{"compound": "monoclinic hafnium oxide", "space_group": "P2₁/c", "system": "H–C defect pair (Hᵢ–C_O), on the O site with 4 Hf neighbours at a mean 2.20 Å, net spin 1 μB at charge -2 and 0 μB at charge -3", "method": "hybrid DFT (HSE06)", "remark": "one charge is never the lowest (negative U); the pair isn't bound at some charges; such values missed their lab check", "relaxation energy in charge state -2, from the equilibrium geometry of charge state -3 [eV]": 0.96, "Huang–Rhys factor in charge state -2, starting from the geometry of charge state -3": 26, "effective mode energy in charge state -2, one-dimensional -2/-3 configuration coordinate [meV]": 30, "relaxation energy in charge state -3, from the equilibrium geometry of charge state -2 [eV]": 0.98, "Huang–Rhys factor in charge state -3, starting from the geometry of charge state -2": 26, "effective mode energy in charge state -3, one-dimensional -2/-3 configuration coordinate [meV]": 31}
{"compound": "diamond cubic silicon", "system": "H–Au defect pair (Hᵢ–Au_Si), net spin 1 μB at charge +1 and 2 μB at charge 0", "method": "DD-r²SCAN", "remark": "the spin is unsure; such values missed their lab check", "relaxation energy in charge state +1, from the equilibrium geometry of charge state 0 [eV]": 0.08, "Huang–Rhys factor in charge state +1, starting from the geometry of charge state 0": 3.6, "effective mode energy in charge state +1, one-dimensional +1/0 configuration coordinate [meV]": 21, "relaxation energy in charge state 0, from the equilibrium geometry of charge state +1 [eV]": 0.08, "Huang–Rhys factor in charge state 0, starting from the geometry of charge state +1": 4.0, "effective mode energy in charge state 0, one-dimensional +1/0 configuration coordinate [meV]": 21}
{"compound": "A-lanthanum oxide", "system": "O monovacancy, on the O site with 6 La neighbours at a mean 2.73 Å, net spin 1 μB at charge +1 and 0 μB at charge 0", "method": "HISS", "remark": "such values missed their lab check", "relaxation energy in charge state +1, from the equilibrium geometry of charge state 0 [eV]": 0.68, "Huang–Rhys factor in charge state +1, starting from the geometry of charge state 0": 19, "effective mode energy in charge state +1, one-dimensional +1/0 configuration coordinate [meV]": 27, "relaxation energy in charge state 0, from the equilibrium geometry of charge state +1 [eV]": 0.68, "Huang–Rhys factor in charge state 0, starting from the geometry of charge state +1": 19, "effective mode energy in charge state 0, one-dimensional +1/0 configuration coordinate [meV]": 27}
{"compound": "sapphire (alumina)", "system": "Al monovacancy, net spin 3 μB at charge +2 and 2 μB at charge +1", "method": "DD-r²SCAN", "remark": "the same atoms are lower as another defect; such values missed their lab check", "relaxation energy in charge state +2, from the equilibrium geometry of charge state +1 [eV]": 1.54, "Huang–Rhys factor in charge state +2, starting from the geometry of charge state +1": 22, "effective mode energy in charge state +2, one-dimensional +2/+1 configuration coordinate [meV]": 62, "relaxation energy in charge state +1, from the equilibrium geometry of charge state +2 [eV]": 1.68, "Huang–Rhys factor in charge state +1, starting from the geometry of charge state +2": 23, "effective mode energy in charge state +1, one-dimensional +2/+1 configuration coordinate [meV]": 67}
{"compound": "wurtzite aluminum nitride", "system": "N monovacancy, net spin 0 μB at charge +1 and 1 μB at charge 0", "method": "HISS", "remark": "such values missed their lab check", "relaxation energy in charge state +1, from the equilibrium geometry of charge state 0 [eV]": 1.04, "Huang–Rhys factor in charge state +1, starting from the geometry of charge state 0": 20, "effective mode energy in charge state +1, one-dimensional +1/0 configuration coordinate [meV]": 47, "relaxation energy in charge state 0, from the equilibrium geometry of charge state +1 [eV]": 1.01, "Huang–Rhys factor in charge state 0, starting from the geometry of charge state +1": 19, "effective mode energy in charge state 0, one-dimensional +1/0 configuration coordinate [meV]": 48}
{"compound": "HZO", "space_group": "Pc", "system": "Cu on the Hf site, net spin 3 μB at charge +2 and 4 μB at charge +1, in a metastable form at charge +2", "method": "DD-r²SCAN", "remark": "the same atoms are lower as another defect; may be a broken-symmetry spin state; one charge is never the lowest (negative U); the spin is unsure; from an extrapolated curve; such values missed their lab check", "relaxation energy in charge state +2, from the equilibrium geometry of charge state +1 [eV]": 1.12, "Huang–Rhys factor in charge state +2, starting from the geometry of charge state +1": 35}
{"compound": "zinc-blende SiGe", "system": "vacancy–B defect pair (V_Ge–B_Si), an ordered alloy, net spin 0 μB at charge -1 and 1 μB at charge -2", "method": "DFT (r2SCAN)", "remark": "the same atoms are lower as another defect; the spin is unsure; the pair isn't bound at some charges; one charge would lose its carrier to a band; such values missed their lab check", "relaxation energy in charge state -2, from the equilibrium geometry of charge state -1 [eV]": 0.05}
{"compound": "β-Ga2O3", "space_group": "C2/m", "system": "As on O's site, on the O site with 3 Ga neighbours at a mean 1.87 Å, net spin 0 μB at charge +1 and 1 μB at charge 0, in a metastable form at charge 0", "method": "DFT (r2SCAN)", "remark": "one charge is never the lowest (negative U); from an extrapolated curve; such values missed their lab check", "relaxation energy in charge state 0, from the equilibrium geometry of charge state +1 [eV]": 1.44, "Huang–Rhys factor in charge state 0, starting from the geometry of charge state +1": 41}
{"compound": "wurtzite gallium nitride", "space_group": "P6₃mc", "system": "W on the Ga site, net spin 1 μB at charge +2 and 2 μB at charge +1", "method": "DD-r²SCAN", "remark": "such values missed their lab check", "relaxation energy in charge state +2, from the equilibrium geometry of charge state +1 [eV]": 0.66, "Huang–Rhys factor in charge state +2, starting from the geometry of charge state +1": 11, "effective mode energy in charge state +2, one-dimensional +2/+1 configuration coordinate [meV]": 54, "relaxation energy in charge state +1, from the equilibrium geometry of charge state +2 [eV]": 0.65, "Huang–Rhys factor in charge state +1, starting from the geometry of charge state +2": 11, "effective mode energy in charge state +1, one-dimensional +2/+1 configuration coordinate [meV]": 52}
{"compound": "4H-SiC", "space_group": "P63mc", "system": "Cu on Si's site, on the hexagonal site of Si, net spin 2 μB at charge -1 and 1 μB at charge -2", "method": "DFT (r2SCAN)", "remark": "such values missed their lab check", "relaxation energy in charge state -1, from the equilibrium geometry of charge state -2 [eV]": 0.25, "Huang–Rhys factor in charge state -1, starting from the geometry of charge state -2": 3.8, "effective mode energy in charge state -1, one-dimensional -1/-2 configuration coordinate [meV]": 51, "relaxation energy in charge state -2, from the equilibrium geometry of charge state -1 [eV]": 0.25, "Huang–Rhys factor in charge state -2, starting from the geometry of charge state -1": 3.8, "effective mode energy in charge state -2, one-dimensional -1/-2 configuration coordinate [meV]": 52}
{"compound": "alpha-quartz silica", "space_group": "P3₂21", "system": "Hg on the Si site, net spin 0 μB at charge 0 and 1 μB at charge -1, in a metastable form at charge -1", "method": "HISS", "remark": "a lower electronic state was found; such values missed their lab check", "relaxation energy in charge state 0, from the equilibrium geometry of charge state -1 [eV]": 2.53, "relaxation energy in charge state -1, from the equilibrium geometry of charge state 0 [eV]": 5.11}
{"compound": "monoclinic zirconia", "system": "W on the Zr site, net spin 2 μB at charge 0 and 3 μB at charge -1", "method": "DFT (r2SCAN)", "remark": "such values missed their lab check", "relaxation energy in charge state 0, from the equilibrium geometry of charge state -1 [eV]": 1.21, "Huang–Rhys factor in charge state 0, starting from the geometry of charge state -1": 33, "effective mode energy in charge state 0, one-dimensional 0/-1 configuration coordinate [meV]": 32, "effective mode energy in charge state -1, one-dimensional 0/-1 configuration coordinate [meV]": 23}
{"compound": "zincite (zinc oxide)", "system": "H–vacancy defect pair (Hᵢ–V_O), net spin 0 μB at charge +3 and 1 μB at charge +2, in a metastable form at charge +2", "method": "HISS", "remark": "one charge is never the lowest (negative U); the pair isn't bound at some charges; from an extrapolated curve; such values missed their lab check", "relaxation energy in charge state +2, from the equilibrium geometry of charge state +3 [eV]": 1.06, "Huang–Rhys factor in charge state +2, starting from the geometry of charge state +3": 55}
{"compound": "β-Si3N4", "space_group": "P63/m", "system": "P on N's site, on the N site with 3 Si neighbours at a mean 1.74 Å, net spin 1 μB at charge -1 and 0 μB at charge -2, in a metastable form at charge -2", "method": "DFT (r2SCAN)", "remark": "one charge is never the lowest (negative U); such values missed their lab check", "relaxation energy in charge state -1, from the equilibrium geometry of charge state -2 [eV]": 1.89, "Huang–Rhys factor in charge state -1, starting from the geometry of charge state -2": 39, "effective mode energy in charge state -1, one-dimensional -1/-2 configuration coordinate [meV]": 45, "relaxation energy in charge state -2, from the equilibrium geometry of charge state -1 [eV]": 1.34, "Huang–Rhys factor in charge state -2, starting from the geometry of charge state -1": 24, "effective mode energy in charge state -2, one-dimensional -1/-2 configuration coordinate [meV]": 50}
{"compound": "germanium-I", "system": "substitutional N dopant, net spin 0 μB at charge +1 and 1 μB at charge 0", "method": "DFT (r2SCAN)", "remark": "such values missed their lab check", "relaxation energy in charge state +1, from the equilibrium geometry of charge state 0 [eV]": 0.03, "Huang–Rhys factor in charge state +1, starting from the geometry of charge state 0": 1.3, "effective mode energy in charge state +1, one-dimensional +1/0 configuration coordinate [meV]": 19, "relaxation energy in charge state 0, from the equilibrium geometry of charge state +1 [eV]": 0.02, "Huang–Rhys factor in charge state 0, starting from the geometry of charge state +1": 1.3, "effective mode energy in charge state 0, one-dimensional +1/0 configuration coordinate [meV]": 19}
{"compound": "bixbyite indium oxide", "system": "P on the O site, net spin 1 μB at charge +2 and 0 μB at charge +1", "method": "DD-r²SCAN", "remark": "it has rearranged away from the named sites; one charge is never the lowest (negative U); such values missed their lab check", "relaxation energy in charge state +2, from the equilibrium geometry of charge state +1 [eV]": 0.85, "Huang–Rhys factor in charge state +2, starting from the geometry of charge state +1": 26, "effective mode energy in charge state +2, one-dimensional +2/+1 configuration coordinate [meV]": 28, "relaxation energy in charge state +1, from the equilibrium geometry of charge state +2 [eV]": 0.91, "Huang–Rhys factor in charge state +1, starting from the geometry of charge state +2": 26, "effective mode energy in charge state +1, one-dimensional +2/+1 configuration coordinate [meV]": 30}
{"compound": "diamond (carbon)", "system": "substitutional Os dopant, net spin 1 μB at charge +1 and 0 μB at charge 0", "method": "HISS", "remark": "such values missed their lab check", "relaxation energy in charge state +1, from the equilibrium geometry of charge state 0 [eV]": 0.04, "Huang–Rhys factor in charge state +1, starting from the geometry of charge state 0": 0.45, "effective mode energy in charge state +1, one-dimensional +1/0 configuration coordinate [meV]": 96, "relaxation energy in charge state 0, from the equilibrium geometry of charge state +1 [eV]": 0.05, "Huang–Rhys factor in charge state 0, starting from the geometry of charge state +1": 0.47, "effective mode energy in charge state 0, one-dimensional +1/0 configuration coordinate [meV]": 101}